Calculated properties

With rev-vdW-DF2, we obtain for the band of the O-H stretch of weakly hydrogen-bonded OH bonded to Si (the higher in wavenumber of 2 such; one mode per cell) at the reacting site before the step O-HfI3* + H2S → O-HfI2(SH)* + HI (earlier: HfI4 binds at O-H and loses I as HI) on α-cristobalite SiO2(101) with 4.9 single silanols per nm² (1.6 nm² cell) (remark: not checked against measurements) an IR intensity per cell with the field normal to the surface of 1.7 km/mol.